Calculated properties

Within DFT-r2SCAN, a Sc dopant on an Al site paired with a Be dopant on an Al site in AlN (charge 0, C1 symmetry, atom: the defect's Be, with 3 N as neighbours) is found to have a largest wavenumber from the one-atom partial Hessian (rest of the lattice frozen) of 680 cm^-1, a ν̃_E (intermediate-stiffness axis, all other atoms fixed) of 631 cm^-1 and a lowest principal Einstein frequency of the atom with the rest of the lattice held fixed of 458 cm^-1. Within PBEsol ΔSCF on r2SCAN+rVV10 geometries, a Si atom (bonded to 3 O and C) of intact adsorbed SiPh(OMe)3 on adsorbate-free Cu (111) facet (coverage 0.67 per nm²) (remark: not checked against measurements) is found to have a core-level Si 2p3/2 binding-energy shift (relative to Si bonded to 3 O and C in gaseous SiPh(OMe)3, after adding the adsorbate-free surface's work function) of 0.08 eV. the second transition state in the aqueous cleavage of the Si-C bond of SiF3-CH=CH2 (a cluster model of a low-k film, as made or after a plasma) by water (3 further explicit waters, in pure water, associative path; at this point: H transfer) was studied in B3LYP-D4/C-PCM, where its Si–C distance to the leaving group equals 1.865 Å and its abs(ν_imag) equals 238 cm^-1. An O atom (bonded to 1 Ga and 3 Zn; 3.57 Å from the defect) at an O vacancy with one H 3.6 Å away (charge -1; as H on metal; the missing O was bonded to 4 Zn; the metals nearest to the vacant site are Zn at 1.6 Å, In at 1.6 Å, Zn at 1.9 Å, Zn at 3.3 Å and Zn at 3.5 Å) in amorphous In-Ga-Zn-O (In:Ga:Zn = 1:3:6) was studied in DFT-r2SCAN (remark: not checked against measurements; a learned potential made the glass; metals trap two of the electrons, and in HSE06 such forms are almost never as stable as charge +1; without the cell's charged background, about 0.2 eV higher per unit of positive charge; with the core hole its sign may differ), where its initial-state O 1s core-level binding energy shift relative to the O average in the defect-free film equals -0.43 eV and its O 1s BE shift (initial state only, same atom, defective minus pristine) equals 0.07 eV. Within r2SCAN on r2SCAN+rVV10 geometries, one Ar atom in amorphous HfAl2O5 (at one cell's lowest site, centred 2.03 Å from the nearest atom of the undisturbed glass, closest contact Ar to O 2.67 Å) (remark: not checked against measurements; a learned potential made the glass; bonds of the glass change) is found to have a dissolution energy (referenced to the free gas, negative if favorable) of 1.76 eV. Within DFT-r2SCAN, an O atom (bonded to 2 Ga and 1 Zn; 2.67 Å from the defect) (the higher in coupling of 2 such) at an O vacancy (charge 0; the missing O was bonded to 3 Ga; nearest metals Ga at 1.6 Å, Ga at 1.7 Å, Ga at 2.4 Å, Zn at 3.0 Å and Zn at 3.4 Å) in amorphous gallium zinc oxide with an atomic Ga:Zn ratio of 1:1 (remark: such values missed their lab check; a learned potential made the glass) is found to have a ¹⁷O quadrupole coupling C_Q (eQV_zz/h) of 6.78 MHz and a quadrupole asymmetry parameter η of 0.55. Within harmonic transition-state theory on optB88-vdW//rev-vdW-DF2, the reaction SiFI2* → SiFI* + I* on Si/Ti-terminated C54-TiSi2(131) (axes a < b < c) (remark: the same calculation in rev-vdW-DF2 missed its lab check on barriers) is found to have a log10 of the forward rate coefficient in s⁻¹ at 200 °C of 12.2, a log10 of the forward rate coefficient in s⁻¹ at 300 °C of 12.3, a log10 of the forward rate coefficient in s⁻¹ at 400 °C of 12.3 and a lg(k_rev/s⁻¹) at 300 °C, site-normalised, unit coverages of 6.4. An In atom (bonded to 6 O at 2.09 to 2.39 Å) in amorphous In-Ga-Zn oxide (In:Ga:Zn = 2:1:3) (defect-free, quenched sample 3) was studied in HSE06 on r2SCAN geometries (remark: such values missed their lab check, which had only other elements; a learned potential made the glass), where its ¹¹⁵In nuclear quadrupole coupling constant (C_Q) equals -211 MHz. The reaction Ge-Se + HCl → Ge-Cl + H-Se of one molecule with one Ge-Se bond in GeSe (amorphous) (at one 2.4 Å bond picked as typical, with the attacked Ge bonded to 2 Se and 2 Ge, and the leaving Se to 2 Ge at an angle of 96° to the bond, in the product) was studied in r2SCAN+rVV10 (remark: a learned potential made the glass; the attacked bond doesn't fully break), where its net Bader charge of the germanium atom under attack equals 0.63 e, its net Bader charge on the departing Se equals -0.10 e, its Bader charge of the molecule-derived Cl equals -0.60 e and its Bader charge on the transferred H atom equals -0.05 e. Within DFT-HSE06, a C dopant on an O site paired with a C dopant on an O site in polar orthorhombic HfO2 [Pca2_1] (charge -1, spin 1/2, on the O site with 4 Hf at a mean 2.18 Å and the O site with 4 Hf at a mean 2.18 Å, about C1 symmetry, nucleus: Hf with 5 O at 2.07 to 2.22 Å and 2 C at 2.14 to 2.18 Å, 2.18 Å from the atom with the most spin) (remark: hardly checked against measurements for such a metal; the electron may be partly the host's own; the orbital term is left out, and may be large; the isotropic part lacks core polarization) is found to have an isotropic component of the ¹⁷⁷Hf hyperfine tensor of -10.5 MHz and an axial part (A∥ − A_iso)/2 of the ¹⁷⁷Hf hyperfine tensor of 0.37 MHz. Within TASK, an O vacancy with added H near the interface of amorphous SiO2 on β-Ga2O3(-201) (1.0 Å into the β-Ga2O3 from interface 1) (remark: one site in one model; a metastable level in HSE06; the passivant doesn't stay bonded at the defect; the defect moves or rebonds away from this site; a nearby site is lower; a lower state of another sort isn't counted; includes a wider rearrangement of the stack; its depth differs with its charge; the same calculation in HSE06 missed its lab check) is found to have a (+3/+2) CTL referenced to the VBM of β-Ga2O3 of 1.91 eV. Within transition-state theory on HSE06-D3(BJ)//r2SCAN+rVV10 with a CCSD(T) cluster correction, the etch step (*GeH)(*Si)2Si(OH) + HBr(g) → (*GeH)(*Si)2SiBr + H2O(g) (HBr replacing OH) on Si0.5Ge0.5(100) with Si–OH and Ge–H on every dimer, alternating between the two sides of the row (at the Si that starts bonded to O at 1.66, Si at 2.35, Si at 2.36 and Ge at 2.47 Å, whose 1.66 Å bond breaks, 1.22 nm² cell) (remark: r2SCAN+rVV10 missed its lab check on barriers; one random arrangement of the alloy) is found to have a log10(r/s⁻¹) for barrier crossing per vacant site from the gas at 1 Torr and 25 °C of -6.1, a log10(r/s⁻¹) for barrier crossing per vacant site from the gas at 1 Torr and 250 °C of -2.5, a log10(r/s⁻¹) for barrier crossing per vacant site from the gas at 1 Torr and 600 °C of -0.5, a log₁₀ of the surface reaction rate constant k (s⁻¹) from the adsorbed state at 25 °C of -1.8, a log₁₀ of the surface reaction rate constant k (s⁻¹) from the adsorbed state at 250 °C of 4.4 and a log₁₀ of the surface reaction rate constant k (s⁻¹) from the adsorbed state at 600 °C of 7.6.